First-principles data

compound  symmetry  system  theory  remark  result
Ta(NMe2)5 adsorbed on Ge(100)-(2×1), with one Cl on each dimer atom  -  non-dissociative adsorption, θ = 0.78 nm⁻²  r²SCAN+rVV10  not checked against measurements; the gap nearly closes, so it's sensitive to the cell and method  adsorption energy (negative if bound) -0.75 eV
α-cristobalite SiO2(101) with 4.9 single silanols per nm²  -  band of the skeletal bend at C bonded to three C and N (mixed with the skeletal bend at Mo bonded to three N and O; rock of CH3 bonded to C; the 2nd highest in wavenumber of 3 such; one mode per cell) at the reacting site after the step O-H* + Mo(NtBu)2(NMe2)2 → O-Mo(NtBu)2(NMe2)* + HNMe2, 1.6 nm² cell  r²SCAN+rVV10  such values missed their lab check in r2SCAN+rVV10; the product may have lower forms  harmonic wavenumber 467 cm-1; harmonic wavenumber with D in place of H 418 cm-1
AlN(0001) with θ(NH2) = 0.75 and θ(NH3) = 0.25 per top-layer Al atom  -  (1,3-cyclohexadiene)(p-cymene)ruthenium adsorbed, A = 1.00 nm² per cell  r²SCAN+rVV10  crowded by its periodic images; the polar slab has an unscreened field  shortest distance from the molecule's H to the surface's H 2.10 Å; net Bader charge of the adsorbed molecule -0.02 e
fluorinated monoclinic HfO2(-111), with 18.3 F per nm²  -  one impact of a neutral 25 eV Ar atom, incident along the normal, on a line that passes 1.14 Å from F 1.0 Å above the top and 1.30 Å from Hf 0.5 Å below the top, slab at 0 K  r²SCAN  not checked against measurements; one trajectory, not a mean; too near zero to tell its sign  lasting energy change (of the relaxed slab and whatever left it, at rest, over the untouched slab and the free projectile) -0.01 eV
amorphous In-Ga-Zn oxide (In:Ga:Zn = 5:1:3)  -  O atom (bonded to 3 In; 3.70 Å from the defect) at an O vacancy holding one H (charge -1; as H on metal; the missing O was bonded to 2 In, 1 Ga and 1 Zn; nearest metals Ga at 2.0 Å, In at 2.2 Å, In at 2.2 Å, Zn at 2.3 Å and In at 3.4 Å)  HSE06 on r²SCAN geometries  such values missed their lab check; a learned potential made the glass; it may ionize in a larger cell; metals trap two of the electrons, and in HSE06 such forms are almost never as stable as charge +1  quadrupole coupling C_Q of ¹⁷O -3.97 MHz
transition state of the gas-phase reaction Al(CH3CH(CH3)O)(CH3)2 + SiH(NH2)3 → AlH(CH3CH(CH3)O)(CH3) + Si(CH3)(NH2)3  -  singlet path; second reactant: a molecular model of a hydride on nitride; surface modeled: silicon nitride  ωB97X-D3(BJ)  another of the model's groups binds in the highest saddle, which may lie too low  Al-C distance (breaking bond) 2.36 Å; Al-C Mayer bond order (breaking bond) 0.31; Si-H distance (breaking bond) 1.61 Å; Si-H Mayer bond order (breaking bond) 0.69; Al-H distance (forming bond) 2.15 Å; Al-H Mayer bond order (forming bond) 0.22
CH3CH2CH2CH(ads) → CH3CH2CH2C(ads) + H(ads) on the W(110) surface  -  -  harmonic transition-state theory on RPBE//rev-vdW-DF2  -  log10 of the forward rate constant in s⁻¹ (200 °C) 13.0; log10 of the forward rate constant in s⁻¹ (300 °C) 13.1; log10 of the forward rate constant in s⁻¹ (400 °C) 13.1; log10 of the backward rate constant in s⁻¹ (300 °C, per site at unit coverages) 4.1
Si-H cleavage by HF2⁻(aq) in SiH(SiH3)2-H (cluster model for Si)  -  3 additional explicit water molecules, 1 M etchant, associative mechanism  PBE0-D3(BJ)/SMD//B3LYP-D4  this method missed its lab check  Gibbs energy barrier at 25 °C (largest rise from the reactants or any minimum reached first) 77.2 kJ/mol; log10 of the Eyring rate per bond in s⁻¹ (25 °C, 1 mol/L of etchant) -0.7
180° domain wall on the (11-20) plane in wurtzite GaN  -  armchair domain wall between opposite polarities, +5% biaxial strain transverse to the polar axis  LDA on r²SCAN+rVV10 geometries  not checked against measurements  wall energy 291 mJ/m²; barrier for the whole wall to move one step 227.0 mJ/m²
F on O's site in amorphous In-Ga-Zn oxide (In:Ga:Zn = 1:3:2)  -  at an O site originally bonded to Ga at 1.85 Å, In at 2.09 Å, In at 2.09 Å, Fermi level at the conduction band minimum, against ½F2 and ½O2  DD-PBE0  a learned potential made the glass; not checked against measurements; one site in one model  formation energy (charge +1) 0.04 eV; formation energy (charge -1) -0.39 eV
amorphous In-Ga-Zn oxide (In:Ga:Zn = 1:1:2)  -  In atom (bonded to 6 O at 2.10 to 2.28 Å) (the higher in coupling of 2 such), defect-free, quenched sample 6  LAK on r²SCAN geometries  such values missed their lab check, which had only other elements; a learned potential made the glass  quadrupole coupling C_Q of ¹¹⁵In 93 MHz
amorphous-phase In2O3  -  O atom (bonded to 3 In; 3.94 Å from the defect) at interstitial H (charge -1; as H on metal; nearest metals In at 1.9 Å, In at 2.0 Å, In at 2.9 Å, In at 3.1 Å and In at 3.1 Å)  HSE06 on r²SCAN geometries  such values missed their lab check; a learned potential made the glass; usually not the lowest form at this charge  quadrupole coupling C_Q of ¹⁷O 5.55 MHz
t-Hf0.5Zr0.5O2 (space group P42/nmc) with 12.5% Mo on the cation sublattice and 6.25% compensating cation vacancies per cation site  -  σ = 0, single SQS configuration, Zr14Hf12Mo4O64  HSE  not checked against measurements; the tetragonal cell is distorted, and is tetragonal only on average  theoretical band gap (counting any defect levels) 3.68 eV
free-standing Hf0.5Zr0.5O2 slab (parent phase: polar orthorhombic Pca21, orientation: (001), cation layers: 12)  -  polarization axis c, Hf/Zr/Hf/Zr plane sequence, bare slab, positive and negative faces refer to the as-cut polarization  one-shot HSE06 on r²SCAN+rVV10 orbitals and geometries  not checked against measurements; the film left that phase as it relaxed, and what it became depends on the search  excess energy per surface area (mean of both faces, relative to the crystal) 1.498 J/m²; energy relative to the bulk monoclinic (P21/c) phase 272.8 meV per cation
hexagonal SiC (4H, P6₃mc) with 1.3×10²¹ Sb atoms/cm³ occupying 2.78% of the C positions  -  periodic array of neutral dopants, site beside 4 Si (hexagonal), at the undoped r2SCAN lattice, site symmetry 3m  r²SCAN  not checked against measurements; another form is close in energy, and other methods may prefer it  mean nearest-neighbor distance of Sb 2.301 Å; shortest nearest-neighbor distance of Sb 2.296 Å; longest nearest-neighbor distance of Sb 2.315 Å; displacement of Sb from the lattice site 0.00 Å; mean nearest-neighbor distance of the replaced atom in the undoped host 1.886 Å; mean linear lattice strain if the cell were freed 1.049 %
InP  F-43m  substitutional Ti solute on the In site at a coherent (111) twin boundary, rotation-type twin, total supercell charge +1  r²SCAN (VASP)  -  Bader charge of Ti (on the site nearest the fault plane) 1.6 e; shortest Ti-P distance (on the site nearest the fault plane) 2.410 Å; displacement of Ti off its site (on the site nearest the fault plane) 0.01 Å; Bader charge of Ti (far from the fault) 1.6 e; shortest Ti-P distance (far from the fault) 2.419 Å; displacement of Ti off its site (far from the fault) 0.00 Å
InGaZnO4 quenched into the amorphous state at 3 K ps⁻¹  -  Ga atom (bonded to 4 O at 1.84 to 1.87 Å), pristine, quenched model 1  LAK on r²SCAN geometries  such values missed their lab check; a learned potential made the glass  quadrupole coupling C_Q of ⁷¹Ga 25.1 MHz
cyclo[CCHCHCHCH](ads) → cyclo[CCCHCHCH](ads) + H(ads) over Si-terminated NbSi2 (10-12)  -  -  rev-vdW-DF2  -  C-H distance in the transition state (breaking bond) 1.56 Å; magnitude of the transition state's imaginary frequency (rigid slab) 828 cm-1; net Bader charge on the adsorbate in the transition state -2.05 e; zero-point correction to the forward barrier -0.23 eV
bare Mo(110) slab  -  B atom (in B2H5; bonded to 3 H and B, and to 3 Mo of the surface) of reacted B2H6 (split into B2H5 (on Mo) and H (on Mo)), 0.89 nm⁻² coverage  r²SCAN ΔSCF on r²SCAN+rVV10 geometries  not checked against measurements; other products may be lower  core-level B 1s binding-energy shift (relative to B bonded to 4 H and B in gaseous B2H6, after adding the adsorbate-free surface's work function) -3.10 eV; initial-state part of the B 1s shift (relative to B bonded to 4 H and B in gaseous B2H6, after adding the adsorbate-free surface's work function) 0.66 eV; final-state (screening) part of the B 1s shift (relative to B bonded to 4 H and B in gaseous B2H6, after adding the adsorbate-free surface's work function) -3.76 eV
gas-phase reaction ZrCl3(iPr-amd) → ZrCl3 + iPr-amd  -  iPr-amd: N,N'-diisopropylacetamidinato  a collision-limit estimate on ωB97M(2)//PBE0-D3(BJ)  not checked against measurements  log10 of an upper bound on the high-pressure rate constant in s⁻¹ (200 °C) -31.9; log10 of an upper bound on the high-pressure rate constant in s⁻¹ (300 °C) -22.8; log10 of an upper bound on the high-pressure rate constant in s⁻¹ (400 °C) -16.5
[Ga(C6H5O2)(H2O)4]2+ (solvent: water)  -  octahedral, singlet, ligand bound by 1 phenolic O and 1 phenolic OH, protonated at coordinated phenolic O; ligand, in any protonation state: catecholate  B3LYP-D4/C-PCM with 12 explicit outer waters  -  mean bond length from Ga to the ligand's phenolic O 1.925 Å; mean bond length from Ga to the ligand's phenolic OH 2.050 Å; mean bond length from Ga to water 2.010 Å; number of hydrogen bonds donated to the outer waters 9; number of hydrogen bonds accepted from the outer waters 3
vitreous Al2O3  -  one N2 molecule, at the TS, bottleneck of one cell, d(center–nearest atom) = 1.42 Å in the unperturbed host, guest–host d_min = 1.99 Å for N···Al  r²SCAN+rVV10  a learned potential made the glass; bonds of the glass change; for the intact gas, which may also react with the glass; one of the path's saddles is unconfirmed, so the barrier may be too low; a lower path may be missing  Bader charge of the molecule -0.30 e; bond length in the molecule 1.114 Å; largest displacement of an atom of the glass 1.54 Å; strain energy of the glass 3.27 eV
reactant-side complex on the gas-phase pathway from WCl5 + Si(OH)2(OSiH3)2 to W(OSi(OH)(OSiH3)2)Cl4 + HCl  -  doublet; second reactant: a molecular model of a geminal silanol; surface modeled: silica  ωB97X-D3(BJ)  -  H-Cl distance (bond that the reaction forms) 2.74 Å; H-Cl Mayer bond order (bond that the reaction forms) 0.00
4H-SiC  P63mc  C on Si's site next to interstitial H, in its lowest form at each charge  DD-r²SCAN  its two charges lie on unlike sites or axes; not checked against measurements  transition level above valence band (+1/0) 1.52 eV; pressure coefficient of the transition level's height above the valence band (+1/0) 5 meV/GPa; pressure coefficient of the transition level's depth below the conduction band (+1/0) -2 meV/GPa